Simulation summary

amorphous oxide with a metal composition of In:Ga:Zn = 3:2:1, O atom (of a hydroxyl; neighbours Zn at 1.93 Å (which has 4 O), Zn at 1.94 Å (4 O); H at 0.983 Å; 0.98 Å from the defect) at interstitial H (charge +1; as a hydroxyl; nearest metals Zn at 2.4 Å, Ga at 2.5 Å, Zn at 2.5 Å, In at 2.9 Å and In at 3.1 Å), 1 eV line broadening, absolute energy scale set by the measured peak of ZnO; r2SCAN with half a core hole (remark: such values missed their lab check; a learned potential made the glass); O K-edge absorption onset at a cross section of 0.25 Mb 533.86 eV; O K-edge absorption centroid position in the 528–548 eV window 540.25 eV; energy of the 1st of 4 peaks in the oxygen K-edge X-ray absorption spectrum 536.1 eV; hν at the 2nd of 4 O K-edge absorption maxima 538.9 eV; hν at O K-edge XAS peak 3 of 4 540.7 eV; O K-edge XANES peak energy (peak 4 of 4) 543.3 eV
bilayer of GaSe-type Ga2SSe (S-Ga-Ga-Se from the bottom) on ZrS2 sliding from AbC AccA to AbC BaaB stacking, stacking sequence read from the bottom up, capital letters denote anions, lattice-matched by strain; LDA (remark: not checked against measurements; the LDA lacks long-range dispersion); interlayer binding energy (in AbC AccA stacking) 10.63 meV/Å²
TiN(111)/o-Hf0.5Zr0.5O2/TiN(111) capacitor, O atom (bonded to 3 Ti at 2.06 to 2.54 Å and 2 Hf at 2.17 to 2.27 Å; 2.6 Å from the defect's centre; 1.5 Å outside the electrode's outer plane that the polarization points away from) at interstitial H (1.8 Å into the orthorhombic Hf0.5Zr0.5O2 from the electrode's outer plane that the polarization points away from) in a stack; r2SCAN ΔSCF (remark: atoms' shifts narrowly missed their lab check; one small model of the interface; the stack's own moments are left out; the shift's zero is unsure by a few tenths of an eV); O 1s binding-energy shift relative to the defect-free orthorhombic Hf0.5Zr0.5O2 mean line, 3–5.5 Å from the metal interface -0.38 eV
β-Si3N4 (0001) facet functionalized with NH2 at 6.0/nm² and NH at 6.0/nm², C atom (in a molecule with no bond to the surface; bonded to H and 2 C; one of 5 alike) of intact adsorbed SiPh(OMe)3, areal coverage of 0.67 per square nanometer; HSE06 ΔSCF on r2SCAN+rVV10 geometries (remark: not checked against measurements; less sure, as electrons probably drifted into a level that the hole pulls down); core-level C 1s binding-energy shift (relative to C bonded to H and 2 C in gaseous SiPh(OMe)3, a mean over 5 such atoms) -0.72 eV